amorphous InGaZnO4, Zn atom (bonded to 4 O; 3.91 Å from the defect) at interstitial H (charge -1; as H on metal; nearest metals Zn at 1.6 Å, In at 1.9 Å, Zn at 2.6 Å, Ga at 3.0 Å and In at 3.3 Å)
functional: LAK on r2SCAN geometries
remark: such values missed their lab check; a learned potential made the glass; usually not the lowest form at this charge; the sign means little, as η is near 1
quadrupole coupling C_Q of ⁶⁷Zn: 17.5 MHz

surface reaction NH$_2$_ads + O_ads → NH_ads + OH_ads on Al-terminated θ-CuAl$_2$(001)
functional: r2SCAN+rVV10//rev-vdW-DF2
remark: not checked against measurements
reaction energy (each species adsorbed separately): 0.54 eV

H2 adsorbed on Ru(0001) precovered with 6.9 Cl per nm², 1.02 nm² cell
functional: optB88-vdW//rev-vdW-DF2
remark: the same calculation in rev-vdW-DF2 missed its lab check on clean surfaces
adsorption energy (negative if bound): -0.07 eV

pair of neutral C and Ba atoms in vacuum, lowest-energy spin-unrestricted solution found
functional: scalar-relativistic MP2
remark: unlike r2SCAN's
net number of unpaired spins (0.15 Å apart): 0.00
net number of unpaired spins (0.2 Å apart): 0.00
net number of unpaired spins (0.25 Å apart): 0.00

amorphous HfO$_2$ with 6.7 OH per 100 Å² of surface, bis(cyclopentadienyl)dimethylhafnium adsorbed on a full inhibitor layer of (dimethylamino)trimethylsilane (bound by SiMe3(NMe2) + H* → SiC3H9* + C2H7N; 2.5 per nm²), less one molecule per cell,, 10 Pa gas pressure, 1.19 nm² cell
functional: transition-state theory on ωB97M-V//r2SCAN+rVV10
remark: not checked against measurements; one patch of a glass that a learned potential made; with estimated vibrations
log10 of the equilibrium fractional coverage by the intact molecule, ignoring reactions (250 °C): -2.8

the gas-phase reaction Al(Me-amd)(CH3)2 → Al(CH3NC(CH2)NCH3)(CH3) + CH4, Me-amd: N,N'-dimethylacetamidinate
functional: CCSD(T)//PBE0-D3(BJ)
remark: the same calculation in ωB97M-V missed its lab check on main-group barriers
activation enthalpy at 298 K (one step): 254.7 kJ/mol

coincidence interface of Al(111) with Ti(0001), CSL-type match of 13:12 surface cells, in-plane rotation 16.1°, Ti strain 0.2% and 0.2%
functional: r2SCAN
remark: not checked against measurements; an idealized interface; a lower structure may exist; the misfit has moved into the conductor
work of cleaving inside the Al, leaving its interfacial layer attached: 1.95 J/m²

gaseous TaF2(NH2), name: amidodifluorotantalum
functional: ωB97X-D3(BJ)
Hirshfeld charge on the Ta atom: 0.49 e
Hirshfeld charge on each F atom: -0.22 e
Hirshfeld charge on the amido ligand: -0.05 e

vacant oxygen site near the boundary between amorphous Al$_2$O$_3$ and the (-201) face of β-phase Ga$_2$O$_3$, 1.1 Å into the β-Ga2O3 from interface 1, total charge 0, reaction: the O vacancy + H2 → 2 H on its cations
functional: r2SCAN
remark: one path at one site in one model; not checked against measurements
forward barrier: 0.24 eV
reverse barrier: 1.31 eV
reaction energy (final less initial state): -1.08 eV

gaseous CpH, name: cyclopentadiene
functional: ωB97X-D3(BJ)
Hirshfeld charge on each CH group: -0.01 e
Hirshfeld charge on the CH2 group: 0.05 e

hexagonal GaN, N-on-Ga antisite defect (NGa), charge +2, Cs symmetry, local vibrational mode: the 7th highest of 7, mostly of atoms other than the defect's N, in a phonon gap
functional: r2SCAN
share of the mode's kinetic energy (on a nearby N): 0.30
share of the mode's kinetic energy (on an N 1.30 Å from the defect's N): 0.20
share of the mode's kinetic energy (on the defect's N): 0.10
share of the mode's kinetic energy (on an N 1.41 Å from the defect's N, the higher in share of 2 such): 0.09
share of the mode's kinetic energy (on an N 1.41 Å from the defect's N, the lower in share of 2 such): 0.08
share of the mode's kinetic energy (on a nearby Ga, the higher in share of 2 such): 0.05

first transition state in the aqueous cleavage of the Si-O bond of Si(CH3)2-O in the ring Si(CH3)2O(SiH2O)2 (a cluster model of a low-k organosilicate) by OH⁻, 3 further explicit waters, etchant at 1 mol/L, associative path; at this point: Si-O forms
functional: B3LYP-D4/C-PCM
Si-O distance (bond to the leaving group): 1.717 Å
magnitude of the imaginary frequency: 121 cm-1
Si-O distance (forming bond): 2.577 Å
angle between the forming bond and the bond to the leaving group: 174 degrees

a single Rh adatom at a B step (with a triangular microfacet), with Ta in every second site of its edge, of Rh(111)
functional: RPBE
remark: the same calculation in r2SCAN+rVV10 missed its lab check on metal adatoms; the added element's arrangement is assumed
adsorption energy at the step's foot, from the free atom (negative if bound): -4.806 eV

gas-phase reaction ZnCl2(PH3) → ZnCl2 + PH3
functional: ωB97M-V//PBE0-D3(BJ)
remark: not checked against measurements
bond dissociation enthalpy at 298 K: 35.9 kJ/mol
Gibbs energy of reaction at 298 K and 1 bar: 5 kJ/mol
Gibbs energy of reaction at 500 K and 1 bar: -17 kJ/mol
Gibbs energy of reaction at 700 K and 1 bar: -39 kJ/mol

loss of the CH$_3$C(O)CHC(CH$_2$)O ligand from Ni(CH$_3$C(O)CHC(CH$_2$)O)* to the Ni(111) surface, leaving Ni*
functional: RPBE//rev-vdW-DF2
activation barrier from the adsorbed reactant: 0.92 eV

silicon dangling bond with two N neighbors and one O neighbor, near the interface between Si(001) and Si$_2$N$_2$O, 3.5 Å into the amorphous Si2N2O from interface 1, total charge 0, reaction: Si-H + H2O → Si-OH + H2
functional: HSE06
remark: one path at one site in one model; not checked against measurements
forward barrier: 1.71 eV
reverse barrier: 1.79 eV
reaction energy (final less initial state): -0.08 eV